Computed values

HSE06 gives the (001) surface plane of Ba₂GaSe (Cmcm) (4.5 Å thick) a theoretical bandgap of 0.50 eV.

HISS predicts that the (100) surface plane of Mg₂RhZr (I4/mmm) (6.4 Å thick) has a theoretical bandgap of 0.00 eV.

HSE06 predicts that the (101) surface plane of S₄V₅ (I4/m) (8.8 Å thick) has a theoretical bandgap of 0.00 eV.

PBEsol+SOC predicts that I₆IrLi₂ (P3̄1m) has a theoretical bandgap of 0.00 eV.

HSE06 predicts that SrAcO2I (I4mm) has a theoretical bandgap of 4.40 eV.

HISS+SOC gives Sc3Te (Cmcm) a theoretical bandgap of 0.00 eV.

r2SCAN gives the (110) surface plane of S₄SnTi (Imma) (5.0 Å thick) a theoretical bandgap of 1.19 eV.

HSE12s gives the (001) surface plane of Ni₃Rh₂ (Immm) (12.8 Å thick) a theoretical bandgap of 0.00 eV.

vdW-DF3-opt2 predicts that Ru₅TaTi₄ (P4/mmm) has a theoretical bandgap of 0.00 eV.

HSE06 gives the (110) surface plane of Au₃TiZn₂ (P4/mmm) (4.3 Å thick) a theoretical bandgap of 0.00 eV.

HSEsol predicts that the (001) surface plane of Ge₅Si (C2/m) (H-passivated thin film, t = 10.2 Å) has a theoretical bandgap of 1.83 eV.

r²SCAN+rVV10 predicts that Hf₂Se₄Te₂Ti (Cm) has a theoretical bandgap of 0.00 eV.